DFT results

r2SCAN gives tetragonal AcPdBi₂ (P4/nmm, No. 129) a net magnetic moment μ of 0.00 Bohr magnetons per atom.
r2SCAN gives tetragonal Zn₃S₂F₂ (I4̄m2, No. 119) a volume per atom of 16.8 Å³/atom.
r2SCAN predicts that the (001) surface plane of tetragonal Ba₂CaPd₂ (P4/mbm, No. 127) (remark: perhaps lowered by a distortion) has a surface formation energy of 0.50 J/m^2.
r²SCAN+rVV10 gives cubic ScTiPt₂ (Fm3̄m, No. 225) a net magnetic moment μ of 0.00 Bohr magnetons per atom.
HSE06 predicts that LiAlS2 (P3m1) has a calculated smallest direct band-gap energy E_g,dir of 2.58 eV.
r²SCAN+rVV10 gives monoclinic Pb₂Cd(PO₄)₂ (C2/c, No. 15) a smallest principal value of the conduction-band effective mass tensor of 0.99 m_e, an effective electron mass m_n* in the direction of largest mass of 5.38 m_e, a conduction-band density of states effective mass of 3.68 m_e, a vertical energy gap from the conduction band edge to the next band up of 0.46 eV, a minimum CB to CB+1 separation ΔE_min around the CBM of 0.15 eV and a splitting between the spin-up and spin-down conduction band minima of 0.00 eV.
r2SCAN predicts that trigonal Bi₂Hg₅Si₄F₃₆ (P3̄, No. 147) has a D_calc of 5.89 g cm⁻³, an E_hull (compound itself excluded from the hull) of 2 meV atom⁻¹ and an atomisation energy per atom of 3.69 eV/atom.
RPBE gives the (001) surface of LaRh2Si2 (I4/mmm) a DFT-RPBE adsorption energy E_ads of N of -1.22 eV.
r2SCAN gives the (112) surface plane of orthorhombic TbBS₃ (Pna2₁, No. 33) a surface formation energy of 0.56 J/m^2.
r2SCAN gives rhombohedral La₂YGaO₆ (R3̄, No. 148) a net magnetic moment μ of 0.00 Bohr magnetons per atom.
r²SCAN+rVV10 predicts that monoclinic TaOCl₂ (P2/m, No. 10) has a volume per atom of 21.8 Å³/atom.
PBEsol gives Si: silicon with 2 C and 1 O added, and 1 Si removed, structure 614d0f an energy referenced to the starting point of 0.31 eV.
r²SCAN+rVV10 predicts that orthorhombic CuAlSeS (Pmc2₁, No. 26) has a formation energy per atom of -0.83 eV/atom.
r2SCAN predicts that CsIrGe (I4/mmm) has a formation energy per atom of -0.34 eV/atom.
r2SCAN gives a neutral vacancy on the oxygen sublattice in hexagonal BaSnSi₃O₉ (P6̄c2, No. 188) a change in total cell magnetization due to one vacancy of 0.00 μ_B.
r²SCAN+rVV10 gives the (010) surface of NaInGeO4 (Pnma) an IE (semilocal DFT) of 6.82 eV and an electron affinity at the semilocal level of 3.83 eV.
r²SCAN+rVV10 predicts that tetragonal Ca₂MgH₂O₂ (I4/mmm, No. 139) has a formation energy per atom of -1.96 eV/atom.
PBE predicts that the (001) surface plane of tetragonal RbPt₂Ge₂ (I4/mmm, No. 139) has a surface formation energy of 0.26 J/m^2.
r²SCAN+rVV10 predicts that olivine LiInGeO₄ has a largest principal effective mass of holes of 31.71 m_e, an energy separation to the next band at the valence band maximum of 0.06 eV, a minimum CB to CB+1 separation ΔE_min around the CBM of 1.73 eV, a minimum splitting between the top two valence bands near the VBM of 0.00 eV, a splitting between the spin-up and spin-down conduction band minima of 0.00 eV and an abs(E_v↑ − E_v↓) of 0.00 eV.
PBEsol gives HfO2: monoclinic HfO2 with 1 Ag, 2 N and 1 H added, and 3 O removed, structure add70f an energy referenced to the starting point of 0.29 eV.
ΔSCF with r²SCAN (spin-purified singlet) predicts that C-doped h-BN under an applied strain of (+1, +1)% with dopants on B sites (0,0), (0,1), (1,1), (1,2) and N sites (0,0), (0,1), (1,1), (1,2) has a zero-phonon line of 1.816 eV.
r²SCAN gives GaAs, doped with 10^16.2 cm⁻³ Be, grown at 900 °C with anion share 0 an E_A − E_V of 0.0202 eV and a common logarithm of the solubility per cubic centimeter of 19.88.
PBEsol predicts that Ga₃InPAs₃ on −0.4%-strained GaAs (cation first) has a magnitude of the barrier strain of 1.31 %.
PBE segregation energy in McLean's isotherm predicts that Cu–0.185% Zr with a grain size of 75 nm and Σ5(310) grain boundaries has a solute retained in the grain interiors of 0.032 at%.